Calculated properties

| Compound | Symmetry | Case | Method | Bulk resistivity at room temperature [micro-ohm cm] |
|---|---|---|---|---|
| Mg$_{3}$Y$_{4}$Al | No. 123 | - | PBEsol | 84.3 |
| MgRuIrGa | F-43m | on the lattice of MgRuIrSn | PBEsol | 23.0 |
| NbTi$_{3}$Si$_{2}$Ge$_{2}$ | No. 6 | - | PBEsol | 32.2 |
| Al3Cu3NbW | #99 | - | r²SCAN | 58.3 |